First-principles data

* LiTi2O4 (R-3m): r2SCAN+U computed band gap 0.00 eV
* Tl3AlF6 (Fm-3m): DFT-HSE06 computed band gap 4.65 eV
* hexagonal Ge3 Ti1 Y1 (P6_3/mmc, #194): optB86b-vdW computed band gap 0.00 eV
* tetragonal Ge1 Hg2 Se4 (I-4, #82): G0W0 with spin-orbit coupling computed band gap 1.24 eV; vs expt.: band gap = 1.17 eV (low-temperature tetragonal)
* orthorhombic Ge2 Li1 Mn1 O6 (Pmna, #53): r2SCAN+U+rVV10 computed band gap 2.69 eV
* orthorhombic H3 Na2 Pd1 (Immm, #71), spin polarisation off: DFT-HSE06 computed band gap 0.00 eV
* orthorhombic As1 Na2 Pt1 (Cmcm, #63): DFT-HSE06 computed band gap 0.00 eV
* hexagonal caesium tetrafluoroaluminate (CsAlF4) (P-62m, #189): r2SCAN+rVV10 computed band gap 8.05 eV
* jadeite (NaAlSi2O6) (C2/c): DFT-PBEsol computed band gap 5.36 eV
* Tl6GeI10 (P-31c): DFT-HSE06 computed band gap 1.43 eV
* Ra7Sr3(O2)10 (Pmmm): DFT-HSE06 computed band gap 4.05 eV
* MgZnS2 (Pmc21): DFT-HSE06 computed band gap 3.90 eV
* tetragonal Br4 Ca2 Cl3 Cs3 (I4/mmm, #139): DFT-HSE06 computed band gap 5.81 eV
* tetragonal In2 Ir1 Mg1 (P4_2/mnm, #136): DFT-r2SCAN computed band gap 0.00 eV
* tetragonal Ca1 H4 Zn1 (I-42m, #121): DFT-r2SCAN computed band gap 3.44 eV
* orthorhombic As2 Pd3 Rb1 (Cmcm, #63): r2SCAN+rVV10 computed band gap 0.00 eV